Relaxed structures from a DFT study of Au on Al's site at the Sb core of the 90° Shockley partial in AlSb (F-43m)

They can include metastable forms and reference structures, such as a clean host or a free molecule. Learned potentials proposed many of the starting structures, and made any amorphous part.

The defect in the dipole's cell (Al287AuSb288), relaxed in r2SCAN:
576
Lattice="21.3824 -21.4636 0.0156 23.9224 21.4636 -0.0279 0 0 17.4789" pbc="T T T"
Al 24.751 -17.428 0.012
Sb 24.635 -14.753 0.008
Sb 17.064 -14.749 0.028
Al 19.586 -13.853 0.016
Sb 11.957 -11.161 0.024
Sb 19.563 -11.168 0.012
Sb 27.091 -11.152 0.003
Al 22.087 -10.279 0.008
Sb 22.125 -7.598 0.009
Sb 29.623 -7.616 0.002
Al 32.135 -6.751 0.024
Al 9.376 -6.67 0.018
Al 17.094 -6.69 0.003
Al 24.648 -6.701 0.005
Sb 32.198 -4.077 0.025
Sb 9.281 -3.987 0.018
Sb 17.222 -4.012 -0.002
Sb 24.776 -4.021 0.003
Al 4.178 -3.124 0.011
Al 19.789 -3.126 0.002
Al 27.303 -3.115 -0.004
Sb 20.155 -0.464 -0.001
Al 1.239 0.456 0.014
Sb 23.023 3.126 -0.002
Sb 15.629 3.264 -0.004
Al 25.562 4.037 -0.001
Al 18.127 4.083 0.002
Sb 18.202 6.737 0.009
Sb 25.691 6.713 0.002
Al 20.706 7.616 0.002
Al 28.232 7.596 0.011
Sb 13.215 10.254 -0.011
Sb 20.729 10.282 0.006
Sb 28.271 10.28 0.004
Al 15.72 11.122 0.031
Al 23.235 11.184 -0.003
Al 30.807 11.171 0.02
Sb 23.193 13.858 -0.009
Sb 30.776 13.861 -0.002
Al 18.187 14.673 -0.01
Al 25.704 14.757 -0.01
Sb 25.587 17.434 -0.022
Al 20.557 18.3 -0.023
Sb 3.797 -0.455 0.08
Al 8.656 0.451 0.072
Sb 38.647 3.051 0.063
Al 33.304 3.921 0.148
Sb 33.344 6.636 0.052
Al 35.889 7.587 0.053
Sb 15.694 13.779 0.077
Al 34.718 -3.262 0.22
Al 15.101 0.675 0.3
Sb 35.243 -0.659 0.755
Al 12.723 0.669 1.426
Sb 37.906 -0.66 1.908
Sb 13.32 -3.891 2.026
Al 13.261 -6.6 2.122
Sb 31.317 -0.525 2.13
Al 26.465 0.466 2.109
Al 42.803 0.476 2.144
Sb 11.937 3.175 2.064
Au 37.12 3.93 2.132
Al 7.066 4.086 2.142
Al 9.474 7.637 2.125
Sb 18.505 -18.322 2.18
Al 21.007 -17.42 2.192
Sb 20.872 -14.746 2.193
Sb 28.365 -14.719 2.172
Al 15.715 -13.866 2.199
Al 23.381 -13.853 2.19
Sb 15.762 -11.162 2.192
Sb 23.342 -11.179 2.189
Sb 30.83 -11.177 2.17
Al 33.349 -10.356 2.185
Al 18.294 -10.266 2.197
Al 25.849 -10.278 2.19
Al 10.698 -10.228 2.215
Sb 33.339 -7.71 2.19
Sb 18.338 -7.578 2.203
Sb 25.877 -7.607 2.188
Sb 10.707 -7.513 2.201
Al 20.879 -6.697 2.195
Al 28.388 -6.727 2.183
Sb 28.481 -4.054 2.181
Sb 5.494 -3.999 2.205
Sb 21.011 -4.017 2.2
Al 38.259 -3.295 2.184
Al 30.99 -3.189 2.201
Al 8.02 -3.05 2.241
Al 15.963 -3.074 2.162
Al 23.554 -3.111 2.185
Sb 23.903 -0.445 2.167
Al 5.099 0.465 2.246
Al 19.029 0.455 2.213
Sb 4.61 3.119 2.18
Sb 19.293 3.124 2.19
Sb 26.826 3.128 2.173
Al 21.806 4.03 2.188
Al 29.407 3.994 2.183
Al 14.385 4.154 2.157
Sb 37.14 6.632 2.21
Sb 21.928 6.703 2.188
Sb 29.51 6.685 2.188
Sb 14.451 6.794 2.189
Al 16.967 7.609 2.195
Al 24.445 7.612 2.188
Al 32.073 7.555 2.235
Sb 16.976 10.263 2.211
Sb 24.487 10.29 2.186
Sb 32.096 10.269 2.203
Al 19.474 11.16 2.192
Al 27.01 11.189 2.187
Sb 19.433 13.826 2.189
Sb 26.983 13.872 2.179
Al 21.927 14.734 2.179
Al 29.508 14.779 2.185
Sb 21.809 17.404 2.165
Al 24.294 18.327 2.161
Sb 23.946 20.999 2.163
Al 35.832 -6.853 2.302
Sb 16.525 -0.447 2.259
Sb 35.796 -4.205 2.429
Sb 7.702 -0.376 2.409
Sb 34.539 3.013 2.351
Al 33.738 0.493 2.651
Sb 12.772 -0.405 3.961
Al 38.919 0.468 4.207
Sb 14.508 -7.512 4.344
Al 12.153 -3.01 4.268
Sb 27.578 -0.458 4.334
Sb 41.502 -0.471 4.267
Al 30.084 0.46 4.258
Sb 15.556 3.122 4.32
Sb 38.585 3.114 4.286
Al 41.101 4.028 4.323
Al 10.74 4.127 4.276
Sb 10.722 6.78 4.299
Al 35.878 7.6 4.346
Sb 25.567 17.42 4.349
Al 20.553 18.33 4.339
Sb 22.263 -18.333 4.377
Al 24.757 -17.425 4.38
Sb 17.064 -14.752 4.361
Sb 24.629 -14.757 4.376
Al 19.588 -13.86 4.373
Al 27.125 -13.86 4.371
Sb 11.953 -11.153 4.404
Sb 19.566 -11.177 4.374
Sb 27.076 -11.196 4.372
Al 22.089 -10.287 4.374
Al 29.58 -10.325 4.36
Al 14.486 -10.224 4.364
Sb 29.574 -7.673 4.368
Sb 22.129 -7.608 4.373
Al 32.094 -6.893 4.375
Al 17.071 -6.656 4.385
Al 24.648 -6.704 4.371
Al 9.452 -6.549 4.392
Sb 32.087 -4.261 4.363
Sb 39.486 -4.102 4.397
Sb 17.168 -3.966 4.395
Sb 24.772 -4.028 4.368
Sb 9.479 -3.814 4.393
Al 4.15 -3.136 4.379
Al 19.758 -3.106 4.382
Al 27.294 -3.129 4.363
Sb 3.788 -0.464 4.374
Sb 20.139 -0.444 4.447
Al 15.274 0.442 4.423
Al 1.258 0.464 4.352
Al 22.702 0.459 4.386
Sb 23.036 3.125 4.37
Sb 30.631 3.092 4.406
Sb 8.245 3.256 4.356
Al 18.06 4.016 4.369
Al 25.576 4.033 4.362
Sb 33.333 6.634 4.442
Sb 18.172 6.687 4.379
Sb 25.705 6.715 4.367
Al 13.217 7.648 4.37
Al 20.68 7.585 4.372
Al 28.246 7.609 4.367
Sb 13.209 10.293 4.375
Sb 20.715 10.256 4.371
Sb 28.296 10.302 4.367
Al 15.73 11.111 4.403
Al 23.221 11.168 4.371
Al 30.834 11.217 4.377
Sb 15.714 13.758 4.446
Sb 23.183 13.843 4.365
Sb 30.84 13.926 4.365
Al 18.187 14.695 4.383
Al 25.691 14.744 4.361
Al 33.261 3.916 4.471
Al 34.507 -3.299 4.606
Al 8.812 0.668 4.677
Sb 33.995 -0.682 5.131
Al 11.184 0.663 5.798
Sb 31.345 -0.674 6.309
Sb 37.902 -0.503 6.45
Sb 11.916 3.172 6.442
Sb 18.471 -18.332 6.547
Al 15.794 -13.849 6.548
Sb 15.768 -11.155 6.543
Sb 30.832 -11.178 6.545
Al 13.258 -6.6 6.549
Sb 13.313 -3.888 6.539
Al 30.955 -3.302 6.537
Al 26.446 0.48 6.542
Al 42.778 0.463 6.454
Al 14.409 4.05 6.514
Al 37.277 4.019 6.504
Sb 14.438 6.714 6.536
Sb 37.186 6.707 6.537
Al 9.481 7.629 6.5
Sb 26.972 13.854 6.544
Al 21.925 14.744 6.546
Al 29.496 14.754 6.544
Sb 21.807 17.421 6.53
Al 24.297 18.337 6.532
Sb 23.959 21.014 6.504
Al 20.988 -17.43 6.558
Sb 20.86 -14.754 6.562
Sb 28.364 -14.713 6.571
Al 23.373 -13.864 6.563
Sb 23.332 -11.188 6.562
Al 18.305 -10.272 6.556
Al 25.84 -10.291 6.555
Al 33.342 -10.327 6.577
Al 10.694 -10.225 6.582
Sb 33.335 -7.679 6.585
Sb 18.346 -7.589 6.553
Sb 25.861 -7.622 6.559
Sb 10.705 -7.514 6.579
Al 28.374 -6.76 6.556
Al 35.842 -6.847 6.64
Al 20.886 -6.704 6.557
Sb 28.441 -4.096 6.556
Sb 5.47 -4.031 6.556
Sb 21.019 -4.027 6.553
Al 38.22 -3.184 6.556
Al 7.986 -3.075 6.56
Al 23.562 -3.119 6.555
Al 15.925 -3.042 6.603
Sb 23.92 -0.455 6.564
Al 4.904 0.463 6.594
Al 18.834 0.456 6.621
Sb 4.605 3.133 6.554
Sb 19.27 3.112 6.557
Sb 26.802 3.141 6.562
Al 21.795 4.016 6.552
Al 29.363 4.029 6.56
Al 7.073 4.093 6.569
Sb 21.922 6.694 6.556
Sb 29.495 6.711 6.563
Al 16.945 7.584 6.564
Al 24.443 7.598 6.552
Al 32.053 7.587 6.589
Sb 16.968 10.244 6.586
Sb 24.484 10.277 6.553
Sb 32.088 10.291 6.572
Al 19.471 11.137 6.557
Al 27.007 11.172 6.552
Sb 19.442 13.801 6.553
Sb 35.808 -4.197 6.715
Sb 7.4 -0.449 6.658
Sb 34.735 3.092 6.674
Sb 16.222 -0.37 6.77
Al 35.467 0.508 7.003
Sb 11.149 -0.434 8.319
Al 11.804 -3.04 8.63
Al 30.358 0.457 8.612
Al 39.151 0.454 8.583
Al 10.751 4.111 8.637
Sb 22.251 -18.336 8.746
Sb 24.634 -14.753 8.748
Sb 17.067 -14.745 8.745
Al 19.595 -13.852 8.75
Al 27.121 -13.814 8.743
Sb 19.561 -11.169 8.748
Sb 27.091 -11.152 8.742
Al 14.498 -10.269 8.735
Al 22.086 -10.279 8.747
Al 29.604 -10.281 8.729
Sb 14.538 -7.571 8.71
Sb 22.125 -7.599 8.748
Sb 29.624 -7.614 8.742
Al 17.092 -6.696 8.742
Al 24.649 -6.7 8.745
Sb 39.475 -4.127 8.716
Sb 17.221 -4.016 8.738
Sb 24.779 -4.02 8.744
Al 19.788 -3.129 8.743
Al 27.308 -3.113 8.736
Sb 20.155 -0.466 8.741
Sb 27.76 -0.453 8.662
Sb 41.658 -0.468 8.676
Al 22.685 0.461 8.728
Sb 8.307 3.131 8.723
Sb 23.022 3.125 8.743
Sb 30.701 3.114 8.71
Sb 38.581 3.095 8.715
Sb 15.629 3.264 8.736
Al 25.56 4.037 8.746
Al 41.107 4.038 8.714
Al 18.126 4.084 8.742
Sb 18.202 6.737 8.749
Sb 25.691 6.712 8.744
Sb 10.714 6.762 8.682
Al 13.222 7.606 8.72
Al 20.706 7.616 8.742
Al 28.232 7.597 8.75
Al 35.879 7.568 8.736
Sb 13.216 10.256 8.729
Sb 20.729 10.282 8.746
Sb 28.27 10.28 8.745
Al 23.234 11.185 8.737
Sb 23.192 13.861 8.732
Sb 30.775 13.86 8.74
Al 18.186 14.676 8.728
Al 25.703 14.758 8.73
Sb 25.585 17.435 8.718
Al 20.546 18.315 8.715
Al 24.748 -17.428 8.752
Sb 11.959 -11.18 8.764
Al 32.136 -6.751 8.763
Al 9.374 -6.669 8.764
Sb 32.196 -4.075 8.762
Sb 9.281 -3.986 8.762
Al 4.176 -3.123 8.752
Sb 3.794 -0.454 8.821
Al 1.235 0.457 8.754
Al 8.657 0.451 8.81
Al 33.318 3.943 8.82
Sb 33.331 6.649 8.775
Al 15.721 11.123 8.77
Al 30.805 11.17 8.758
Sb 15.694 13.781 8.815
Al 34.718 -3.273 8.952
Al 15.101 0.675 9.041
Sb 35.252 -0.662 9.464
Al 12.724 0.67 10.162
Sb 37.899 -0.657 10.659
Sb 13.319 -3.897 10.766
Al 26.472 0.466 10.848
Sb 11.938 3.176 10.803
Sb 18.483 -18.322 10.923
Al 20.997 -17.419 10.93
Sb 20.87 -14.746 10.932
Sb 28.365 -14.718 10.911
Al 15.756 -13.896 10.938
Al 23.382 -13.853 10.93
Sb 15.749 -11.189 10.931
Sb 23.342 -11.178 10.928
Sb 30.831 -11.175 10.91
Al 33.35 -10.354 10.924
Al 18.288 -10.284 10.937
Al 25.85 -10.275 10.93
Sb 33.34 -7.708 10.929
Sb 18.331 -7.593 10.942
Sb 25.881 -7.603 10.928
Sb 10.71 -7.528 10.942
Al 20.874 -6.705 10.935
Al 28.394 -6.72 10.923
Al 13.261 -6.607 10.862
Sb 5.494 -4 10.944
Sb 21.009 -4.023 10.94
Sb 28.494 -4.044 10.921
Al 38.261 -3.3 10.925
Al 31.007 -3.175 10.942
Al 15.961 -3.077 10.902
Al 23.554 -3.113 10.925
Sb 31.345 -0.5 10.87
Sb 23.908 -0.446 10.907
Al 42.794 0.476 10.885
Sb 4.613 3.12 10.917
Sb 19.29 3.123 10.93
Sb 26.84 3.129 10.914
Al 37.191 3.89 10.928
Al 21.802 4.03 10.929
Al 29.426 3.995 10.925
Al 7.069 4.087 10.879
Al 14.385 4.155 10.896
Sb 37.135 6.611 10.925
Sb 21.928 6.703 10.928
Sb 29.512 6.685 10.928
Sb 14.452 6.794 10.928
Al 9.475 7.638 10.864
Al 16.966 7.61 10.935
Al 24.444 7.613 10.928
Sb 24.486 10.291 10.925
Sb 32.096 10.265 10.944
Al 19.474 11.161 10.93
Al 27.009 11.19 10.927
Sb 19.432 13.827 10.927
Sb 26.982 13.872 10.919
Al 21.924 14.741 10.917
Al 29.507 14.778 10.926
Sb 21.802 17.414 10.902
Al 24.291 18.329 10.9
Sb 23.939 21.001 10.903
Al 10.702 -10.247 10.957
Al 35.834 -6.852 11.042
Al 8.018 -3.049 10.981
Sb 16.524 -0.45 10.999
Al 5.099 0.466 10.985
Al 19.027 0.453 10.953
Al 32.072 7.554 10.976
Sb 16.976 10.264 10.95
Sb 7.702 -0.375 11.148
Sb 34.538 3.038 11.068
Sb 35.795 -4.201 11.168
Al 33.798 0.455 11.4
Sb 12.768 -0.406 12.698
Al 12.152 -3.011 13.005
Sb 41.496 -0.462 13.011
Al 30.099 0.463 13.002
Al 38.905 0.458 12.973
Al 10.74 4.128 13.014
Sb 10.722 6.78 13.038
Sb 22.266 -18.333 13.109
Al 24.759 -17.424 13.115
Sb 17.066 -14.759 13.121
Sb 24.629 -14.756 13.116
Al 19.594 -13.863 13.119
Al 27.126 -13.859 13.111
Sb 11.963 -11.196 13.137
Sb 19.564 -11.181 13.117
Sb 27.077 -11.194 13.111
Al 22.088 -10.288 13.114
Al 29.581 -10.323 13.099
Al 14.488 -10.24 13.111
Sb 29.576 -7.67 13.108
Sb 22.13 -7.609 13.113
Sb 14.507 -7.525 13.082
Al 32.096 -6.889 13.115
Al 17.069 -6.664 13.124
Al 24.649 -6.703 13.11
Al 9.453 -6.553 13.129
Sb 32.092 -4.255 13.105
Sb 39.485 -4.105 13.138
Sb 17.167 -3.972 13.133
Sb 24.777 -4.027 13.106
Sb 9.478 -3.818 13.13
Al 4.15 -3.136 13.117
Al 19.757 -3.109 13.12
Al 27.3 -3.126 13.103
Sb 3.789 -0.464 13.112
Sb 27.59 -0.454 13.072
Al 1.259 0.465 13.089
Al 22.701 0.458 13.124
Sb 15.555 3.122 13.059
Sb 23.038 3.125 13.107
Sb 30.674 3.094 13.139
Sb 38.562 3.114 13.112
Sb 8.246 3.256 13.094
Al 18.058 4.016 13.108
Al 25.579 4.033 13.098
Al 41.107 4.024 13.083
Sb 18.171 6.687 13.118
Sb 25.707 6.714 13.106
Al 35.885 7.546 13.137
Al 13.217 7.648 13.109
Al 20.679 7.585 13.11
Al 28.248 7.609 13.11
Sb 13.209 10.293 13.115
Sb 20.715 10.256 13.11
Sb 28.295 10.301 13.106
Al 15.73 11.112 13.143
Al 23.22 11.169 13.109
Al 30.834 11.213 13.12
Sb 23.182 13.844 13.101
Sb 30.84 13.923 13.103
Al 18.188 14.692 13.122
Al 25.69 14.745 13.1
Sb 25.566 17.42 13.086
Al 20.548 18.334 13.082
Sb 20.139 -0.447 13.185
Al 15.271 0.442 13.16
Sb 33.33 6.633 13.192
Sb 15.713 13.759 13.186
Al 33.313 3.925 13.274
Al 34.512 -3.297 13.35
Al 8.811 0.668 13.415
Sb 34.014 -0.676 13.892
Al 11.184 0.663 14.538
Sb 31.351 -0.669 15.056
Sb 37.899 -0.525 15.201
Al 42.784 0.461 15.201
Sb 11.915 3.172 15.182
Al 9.481 7.628 15.239
Sb 23.964 21.012 15.242
Sb 18.492 -18.334 15.285
Al 21 -17.43 15.293
Sb 20.861 -14.754 15.308
Sb 28.364 -14.714 15.31
Al 15.797 -13.851 15.316
Al 23.373 -13.863 15.304
Sb 15.769 -11.157 15.292
Sb 23.333 -11.187 15.302
Sb 30.832 -11.179 15.284
Al 18.305 -10.273 15.301
Al 25.841 -10.29 15.294
Al 33.341 -10.328 15.316
Al 10.698 -10.238 15.316
Sb 33.333 -7.681 15.325
Sb 18.347 -7.59 15.293
Sb 25.862 -7.621 15.298
Sb 10.707 -7.523 15.308
Al 28.375 -6.758 15.296
Al 20.886 -6.704 15.296
Al 13.257 -6.603 15.285
Sb 28.444 -4.094 15.296
Sb 5.47 -4.031 15.293
Sb 21.019 -4.028 15.291
Sb 13.312 -3.891 15.275
Al 30.959 -3.3 15.28
Al 38.22 -3.198 15.301
Al 7.986 -3.076 15.296
Al 23.562 -3.119 15.293
Al 15.924 -3.043 15.34
Sb 23.92 -0.454 15.3
Al 4.905 0.463 15.332
Al 26.447 0.481 15.278
Sb 4.605 3.133 15.29
Sb 19.269 3.112 15.295
Sb 26.81 3.141 15.292
Al 14.407 4.05 15.253
Al 21.794 4.017 15.288
Al 29.376 4.026 15.295
Al 7.072 4.093 15.307
Sb 14.437 6.713 15.275
Sb 21.922 6.694 15.294
Sb 29.5 6.708 15.303
Sb 37.195 6.691 15.332
Al 16.944 7.584 15.303
Al 24.443 7.598 15.29
Sb 16.967 10.243 15.325
Sb 24.483 10.277 15.291
Sb 32.09 10.285 15.312
Al 19.471 11.136 15.296
Al 27.007 11.172 15.291
Sb 19.442 13.799 15.292
Sb 26.972 13.854 15.282
Al 21.926 14.741 15.283
Al 29.496 14.753 15.282
Sb 21.81 17.417 15.265
Al 24.299 18.335 15.27
Al 35.839 -6.849 15.381
Sb 7.402 -0.449 15.396
Al 18.833 0.456 15.358
Al 37.308 4 15.39
Al 32.059 7.581 15.358
Sb 35.804 -4.2 15.463
Sb 16.22 -0.371 15.507
Sb 34.751 3.092 15.476
Al 35.479 0.506 15.783
Sb 11.149 -0.434 17.06
Al 39.185 0.45 17.31
Sb 14.539 -7.562 17.448
Al 11.805 -3.04 17.367
Sb 27.75 -0.455 17.399
Sb 41.676 -0.493 17.418
Al 30.344 0.458 17.36
Sb 30.683 3.112 17.45
Al 41.115 4.027 17.449
Al 10.749 4.11 17.377
Sb 10.714 6.761 17.421
Sb 22.258 -18.337 17.484
Al 27.121 -13.815 17.482
Al 14.497 -10.258 17.482
Al 29.603 -10.282 17.468
Sb 39.48 -4.134 17.46
Al 22.685 0.462 17.464
Sb 8.304 3.131 17.463
Al 13.221 7.605 17.459
